| Compound | Symmetry | System | Method | Remark | Result |
|---|---|---|---|---|---|
| Ti3Se5 | P-1 | neutral V_{Se} defect (site 4 of 5), 32-atom supercell | HSE | - | DOS within ~0.4 eV of EF 0.454 states/eV per atom |
| IrPd3Zn4 | P4/mmm | - | optB88-vdW | - | DOS within ~0.4 eV of EF 0.283 states/eV per atom |
| Ba2CdSb2 | Cmc21 | neutral Ba_{i} defect, pure-element reservoirs, 30-atom supercell | HSE | doubtful: it includes the strain energy of another functional's geometry | E_form 1.27 eV |
| SnGeS2Se2 | P3m1 | neutral Se_{S} defect (next to 3 Ge), 24-atom supercell | r²SCAN+D3(BJ) | - | average displacement of first-nearest-neighbor atoms away from the defect site 0.025 angstrom; maximum displacement of a host atom from its unrelaxed position 0.032 angstrom |
| VPO5 | P4/nmm | sheet, 2-layer slab | r²SCAN+D3(BJ) | - | ionization energy 7.98 eV |
| RuIr2Co9 | P-6m2 | - | GGA-PBEsol | - | DOS within ~0.4 eV of EF 1.154 states/eV per atom; spin polarisation of the electronic states near the Fermi level -14.77 %; modulus of rigidity (Hill average) 131.1 GPa; E_Hill 335.6 GPa; C11 467.1 GPa; C12 192.8 GPa |
| Ti2MoGe6 | C222 | - | HSE | - | computed energy gap 0.00 eV |
| InGa2TeSe2 | Cm | - | r²SCAN+D3(BJ) | - | electron effective mass 0.13 m_e |
| Zr2NiP2(11-20) surface | P63/mmc | t_film = 3.7 Å | HSE | - | DOS within ~0.2 eV of EF 0.583 states/eV per atom |
| Ga8P3As2Sb3 | P3m1 | - | PBE0+SOC | - | computed widest DOS gap near the Fermi level EF 0.266 eV; computed HOMO-LUMO gap 0.266 eV |
| La3SnO3 | C2/m | Bi_{Sn} defect, substitution level 1/4 | GAM | doubtful: it includes the strain energy of another functional's geometry | substitution energy -0.55 eV |
| LiTaIrAl | F-43m | neutral V_{Ir} defect, 32-atom supercell | r²SCAN+rVV10 | doubtful: the moment doesn't fit the electron count, so bands are partly filled on this k-mesh | total magnetic moment per cell 0.882 μ_B; largest atomic spin magnetic moment 0.099 μ_B |
| SrCa4O5 | C2/m | (010) surface, 3.4 Å film | r²SCAN+D3(BJ)-ATM | - | surface energy per unit area 1.39 J/m² |
| Fe3Ni4Ga | I4/mmm | (100) surface, 8.8 Å film | GGA-PBEsol | - | electron work function 4.73 eV |
| CrTi2MoN4 | P3m1 | - | GGA-PBEsol | - | DOS within ~0.4 eV of EF 0.586 states/eV per atom |
| Sr2RhAuN | P4/mmm | - | GGA-PBEsol | - | average volume per atom 21.2 Å³ per atom |
| TaWCr2(110) surface | Fm-3m | t_film = 6.4 Å | MGGAC | - | electron work function 4.96 eV |
| Ca2MnBr6 | C2/m | sheet, 2 layers | r²SCAN+rVV10 | - | ionization energy 6.81 eV |
| NiPtBi2(10-10) surface | P-3m1 | t_film = 11.1 Å | GGA-PBEsol | - | DOS within ~0.2 eV of EF 0.561 states/eV per atom |
| Ta8Pt | Fmmm | - | GGA-PBEsol | - | average volume per atom 17.2 Å³ per atom |
| Ba2Ta2O7 | C2/m | (110) surface, 12.4 Å film | GGA-PBEsol | - | computed energy gap 3.98 eV |
| Au3ZnSn3 | R-3 | - | r²SCAN | - | formation enthalpy -0.04 eV per atom |
| M-YTaO4 | - | C_{O} defect (3-fold site), 12.5% C doping | DFT-LDA | - | total magnetic moment per cell 2 μ_B; largest atomic spin magnetic moment 0.417 μ_B |
| Ir2In3(0001) surface | P-3m1 | t_film = 22.0 Å | r²SCAN | - | surface energy per unit area 1.11 J/m² |